LDA run on Fe4ScSi2(001) slab [P4_2/mnm], 9.3 Å film finished: density of states within about 0.2 eV of the Fermi level = 0.968 states/eV per atom, spin polarisation near the Fermi level = 6.33 %, largest spin moment on one atom = 1.803 μB
HSE run on GaPd2Sc(10-10) slab [P6_3/mmc], 11.1 Å film (remark: doubtful: it includes the strain energy of another functional's geometry) finished: surface energy = 1.68 J/m2
HSE12 run on Al4InPSb4(100) slab [I-4], 4.8 Å film (remark: doubtful) finished: calculated band gap = 0.22 eV
GGA-PBEsol run on AsGa4InSb4(100) slab [Imm2], 6.5 Å film finished: ionization energy = 4.73 eV